Calculated properties

| Compound | Symmetry | Case | Theory | Result |
|---|---|---|---|---|
| CaRhNiPb2 | I-4m2, No. 119 | - | r²SCAN | density of states within about 0.2 eV of the Fermi level 0.660 states/eV per atom |
| FeCo2Ga | Fm-3m | - | GGA-PBEsol | density of states within about 0.2 eV of the Fermi level 0.288 states/eV per atom; mean Fermi velocity 5.897 10⁵ m/s; spin polarisation near the Fermi level 51.62 %; largest spin moment on one atom 2.764 μB |
| Ba2Sr3Pd | Immm | - | GGA-PBEsol | density of states within about 0.2 eV of the Fermi level 0.989 states/eV per atom; shear modulus (Hill average) 8.94 GPa; Young's modulus (Hill average) 22.10 GPa; Poisson's ratio (Hill average) 0.237; longitudinal speed of sound in a polycrystal 2.622 km/s; transverse speed of sound in a polycrystal 1.540 km/s |
| In4BAs4Sb | R3m, No. 160 | - | LDA | density of states within about 0.2 eV of the Fermi level 0.085 states/eV per atom |
| Ti2TaRh3 | P4/mmm | - | r²SCAN+SOC | density of states within about 0.2 eV of the Fermi level 0.963 states/eV per atom |
| Y2ZnSb | Amm2, No. 38 | - | LDA | density of states within about 0.2 eV of the Fermi level 0.760 states/eV per atom; mean Fermi velocity 2.997 10⁵ m/s |
| rock-salt GaP | - | - | TM | density of states within about 0.2 eV of the Fermi level 0.515 states/eV per atom; mean Fermi velocity 8.119 10⁵ m/s |
| Y2PdGa | Amm2, No. 38 | - | GGA-PBEsol | density of states within about 0.2 eV of the Fermi level 0.858 states/eV per atom; mean Fermi velocity 2.691 10⁵ m/s; shear modulus (Hill average) 25.35 GPa; Young's modulus (Hill average) 68.65 GPa; Drude plasma energy (mean over directions) 2.837 eV; resistivity times mean free path, ρλ (mean over directions) 18.10 10⁻¹⁶ Ω m² |
| BaCaSr4In2O2 | I4/mmm, No. 139 | +2.25% shear deformation between [001] and [100] | optB88-vdW | density of states within about 0.2 eV of the Fermi level 0.827 states/eV per atom |
| IrCu4Al5 | P4/m, No. 83 | - | GGA-PBEsol | density of states within about 0.2 eV of the Fermi level 0.245 states/eV per atom; shear modulus (Hill average) 61.72 GPa; Young's modulus (Hill average) 163.2 GPa; elastic constant C11 243.4 GPa; elastic constant C12 89.00 GPa; elastic constant C13 125.2 GPa |
| Sn2GeSi | R3m, No. 160 | - | WC | density of states within about 0.2 eV of the Fermi level 0.107 states/eV per atom |
| TiNiP | P-6m2, No. 187 | - | r²SCAN | density of states within about 0.2 eV of the Fermi level 0.683 states/eV per atom; mean Fermi velocity 3.103 10⁵ m/s; Drude plasma energy (mean over directions) 3.965 eV; Drude plasma energy (in the basal plane) 3.798 eV; Drude plasma energy (along c) 4.278 eV; resistivity times mean free path, ρλ (mean over directions) 10.76 10⁻¹⁶ Ω m² |